Calculated properties

We ran HSEsol on Mg18Cd5SnTe24 [P2] and found that its cell volume per atom is 33.7 Å³/atom. When Be₁₅In₂Ge₁₅N₃₂ [P1] is calculated with r2SCANh, the cell volume per atom is 9.5 Å³/atom.